Simulation summary

Q: What does PBE+D3(BJ) give for monoclinic SnVSe4 (C2/m, no. 12)?
A: The cell parameter a is 12.91 Å, the unit-cell edge length b is 3.562 Å, the unit-cell edge length c is 6.672 Å, the D_calc is 6.027 g/cm^3, the mean nearest-neighbour distance is 2.541 Å and the β angle of the conventional unit cell is 119.3 degrees.

Q: What does rSCAN give for the (10-10) surface of 2H-carborundum (P6_3mc, no. 186) (H-terminated 10.7 Å slab)?
A: The conduction band minimum below the vacuum level is 2.0 eV.

Task: estimate the vdW-DF-cx result for the (11-20) surface of trigonal AlBNSb (P3m1, no. 156) (3.4 Å thick film).
Answer: conduction band minimum below the vacuum level 3.3 eV

Q: What does GGA-PBEsol give for the (100) surface of C38-type manganese aluminum germanide (5.8 Å thick film)?
A: The density of states N(E) averaged over approximately EF ± 0.2 eV is 0.773 states/eV per atom, the spin polarization near the Fermi level is -20.75 % and the max. atomic spin moment ms is 2.332 μB.

Q: What does GGA-PBE give for a neutral O vacancy (site 3 of 4) in HfZrO4 (P21/m) (24-atom cell)?
A: The largest displacement of a host atom is 0.113 Å.

Task: estimate the PBE+D3(BJ) result for monoclinic FeNb4Se8 (C2/m, no. 12).
Answer: atomic volume 19 A^3/atom

Q: What does rev-vdW-DF2 give for a two-dimensional structure of monoclinic VScAs2Br2 (Pm, no. 6) (1-layer) (remark: doubtful)?
A: The conduction band minimum below the vacuum level is 4.6 eV.

Q: What does HSE06@PBE give for the (010) surface of monoclinic ordered Mg0.75Zn0.25O (C2/m, no. 12) (6.0 Å thick film)?
A: The calculated smallest direct gap is 3.220 eV.

Task: estimate the revPBE result for the (001) surface of tetragonal Ni4HfAs2 (P4_2/mnm, no. 136) (3.8 Å thick film).
Answer: density of states N(E) averaged over approximately EF ± 0.2 eV 1.057 states/eV per atom

Task: estimate the PBE+D3(BJ) result for a sheet of NbSnS4 (P2/m) (1 layer).
Answer: WF 5.7 eV

Task: estimate the r²SCAN result for Au substituting for Cd (site 3 of 3) in Th8Cd3Cu (P422) (1 in 6).
Answer: density of states N(E) averaged over approximately EF ± 0.4 eV 1.151 states/eV per atom

Q: What does GGA-PBEsol give for the (11-20) surface of trigonal AlGa2InSb4 (P3m1, no. 156) (4.4 Å thick film)?
A: The ionization potential (IP) is 5.2 eV.

Task: estimate the PW91 result for a two-dimensional structure of MoWTe3Se (remark: doubtful).
Answer: ionization potential (IP) 5.0 eV

Task: estimate the PET-OMat-S (machine-learned potential) result for N substituting for C (site 5 of 6) in trigonal TaSiC2 (P3m1, no. 156) (1 in every 18 substituted).
Answer: substitutional energy -1.9 eV

Q: What does LDA give for N substituting for O (next to 3 V) in hexagonal VWO4 (P-6m2, no. 187) (1 in every 16 substituted)?
A: The density of states N(E) averaged over approximately EF ± 0.4 eV is 0.298 states/eV per atom, the spin polarization near the Fermi level is -5.68 %, the cell spin magnetic moment is 2.118 μB and the max. atomic spin moment ms is 0.521 μB.

Task: estimate the GGA-PBE result for the (010) surface of monoclinic OsSbSe (P2_1/c, no. 14) (9.5 Å thick film).
Answer: WF 4.5 eV